Computed values

(110)-oriented pyrochlore La2Sn2O7 surface, terminated by 2 O, with LaSn beneath and, on the other side, LaSnO3-terminated, with 2 O beneath
functional: r²SCAN
mean surface energy γ: 1.48 J/m²
mean tensile surface stress τ (in-plane average): 1.1 N/m

(001)-oriented Zr4CoP surface [#124], terminated by 4 Zr, with CoP beneath and, on the other side, CoP-terminated, with 4 Zr beneath
functional: r²SCAN
mean surface energy γ: 1.81 J/m²
mean tensile surface stress τ (in-plane average): 0.3 N/m

(11-20)-oriented Cu6Zn3As4S12 surface [#146], As-terminated, with S and ZnS beneath and, on the other side, CuS-terminated, with ZnS beneath
functional: r²SCAN
mean surface energy γ: 0.47 J/m²
mean tensile surface stress τ (in-plane average): -0.2 N/m

(100)-oriented Sr3YMg4 surface [#123], Sr3Y-terminated, with 4 Mg beneath and, on the other side, terminated by 4 Mg, with Sr3Y beneath
functional: r²SCAN
mean surface energy γ: 0.69 J/m²
mean tensile surface stress τ (in-plane average): 0.5 N/m

Nb3AlC2 [P63/mmc], (10-11) surface, ending in Al (out of AlC) over Nb, Nb, C (out of AlC), Nb, C, AlC and Nb and, on the other side, ending in Nb over C, Al (out of AlC), Nb, Nb, Nb, C (out of AlC) and C
functional: r²SCAN
mean surface energy γ: 2.36 J/m²
mean tensile surface stress τ (in-plane average): 2.2 N/m

(11-20)-oriented ScPtIn surface [#189], In-terminated, with 2 Sc beneath and, on the other side, terminated by 2 In, with 3 Pt beneath
functional: r²SCAN
mean surface energy γ: 1.50 J/m²
mean tensile surface stress τ (in-plane average): 1.4 N/m

Ag2In2SeS3 [C2], (110) surface, ending in Ag over S and Ag and, on the other side, ending in Se over In
functional: r²SCAN+rVV10
mean surface energy γ: 0.52 J/m²
mean tensile surface stress τ (in-plane average): 0.1 N/m

Ca11Bi10 [I4/mmm], (101) surface, ending in Ca over 2 Bi and, on the other side, ending in 2 Ca over 2 Bi
functional: r²SCAN+rVV10
mean surface energy γ: 0.66 J/m²
mean tensile surface stress τ (in-plane average): 1.1 N/m